Within DFT-PBEsol, neutral antisite iridium on the tantalum sublattice in TaWIr6 in P4/mmm (32-site supercell) is found to have a density of electronic states g(E) within roughly 0.4 eV on either side of the Fermi level of 0.572 states/eV per atom.
Within DFT-r2SCAN, Ag4Zn3 in Cmmm is found to have a density of electronic states g(E) within roughly 0.4 eV on either side of the Fermi level of 0.325 states/eV per atom.
Fe4Co3Pd in I41/amd was studied in TM, where its density of electronic states g(E) within roughly 0.4 eV on either side of the Fermi level equals 0.809 states/eV per atom, its spin polarization near the Fermi level equals -64.79 % and its largest local magnetic moment (spin contribution) equals 2.824 Bohr magnetons.
Within DFT-HSE06, a neutral Au vacancy in Y4AuAsSe2 in P2/m (32-atom cell) is found to have a density of electronic states g(E) within roughly 0.4 eV on either side of the Fermi level of 0.428 states/eV per atom.
Within DFT (LDA), CaAuZn3 in C2/c is found to have a density of electronic states g(E) within roughly 0.4 eV on either side of the Fermi level of 0.436 states/eV per atom.
Sc8AgGa2 in C2/m was studied in DFT-r2SCAN, where its density of electronic states g(E) within roughly 0.4 eV on either side of the Fermi level equals 1.119 states/eV per atom.
CrPt6Sb in P4/mmm was studied in DFT-HSE06, where its density of electronic states g(E) within roughly 0.4 eV on either side of the Fermi level equals 0.378 states/eV per atom, its spin polarization near the Fermi level equals 1.35 % and its largest local magnetic moment (spin contribution) equals 3.448 Bohr magnetons.
A neutral nitrogen vacancy defect (site 3 of 4) in Al3N2As in P3m1 (36-site supercell) was studied in DFT-HSE06, where its density of electronic states g(E) within roughly 0.4 eV on either side of the Fermi level equals 0.144 states/eV per atom.
Within DFT-PBEsol, neutral antisite nickel on the platinum sublattice (next to 4 Fe, 4 Ni and 4 Pt) in Fe2Pt3Ni3 in F222 (32-site supercell) (remark: doubtful: it relaxed to a cell whose proportions differ from the given one's by over 8%) is found to have a density of electronic states g(E) within roughly 0.4 eV on either side of the Fermi level of 0.947 states/eV per atom, a spin polarization near the Fermi level of -54.29 %, a net spin magnetization integrated over the cell of 38.12 Bohr magnetons and a largest local magnetic moment (spin contribution) of 3.097 Bohr magnetons.
Within DFT-HSE06, Au substituting for Rh in IrRh3 in Pm-3m (1 in 24) is found to have a density of electronic states g(E) within roughly 0.4 eV on either side of the Fermi level of 0.868 states/eV per atom.
Within GFN1-xTB (tight binding), PbSiGe6 in I-4 is found to have a density of electronic states g(E) within roughly 0.4 eV on either side of the Fermi level of 0.091 states/eV per atom, a VRH shear modulus G of 29.67 GPa, an isotropic Young's modulus in the Voigt–Reuss–Hill (VRH) scheme of 77.36 GPa, a maximum zone-centre phonon frequency ω_max of the modelled cell of 282.1 cm^-1, a Poisson's ratio (Hill) of 0.304 and a longitudinal sound velocity vl (polycrystalline) of 4.407 km s⁻¹.
Within HSE03, a neutral Ag vacancy in BaMgAg in I4/mmm (30-atom cell) is found to have a density of electronic states g(E) within roughly 0.4 eV on either side of the Fermi level of 0.715 states/eV per atom.
BaSrPt2Ga2 in P-3m1 was studied in DFT-r2SCAN, where its density of electronic states g(E) within roughly 0.4 eV on either side of the Fermi level equals 0.630 states/eV per atom.
Within DFT-HSE06, a neutral scandium vacancy defect (8-fold site) in Sc3CoCu2 in Cmmm (24-site supercell) is found to have a density of electronic states g(E) within roughly 0.4 eV on either side of the Fermi level of 0.606 states/eV per atom, a spin polarization near the Fermi level of -1.77 %, a net spin magnetization integrated over the cell of 0.896 Bohr magnetons and a largest local magnetic moment (spin contribution) of 1.601 Bohr magnetons.
A neutral S vacancy in Y6SiTe3S2 in C2/m (36-atom cell) was studied in HSE12s, where its density of electronic states g(E) within roughly 0.4 eV on either side of the Fermi level equals 0.361 states/eV per atom.
Neutral antisite titanium on the nickel sublattice in TiNi2Al in P63/mmc (32-site supercell) was studied in DFT-HSE06, where its density of electronic states g(E) within roughly 0.4 eV on either side of the Fermi level equals 0.431 states/eV per atom.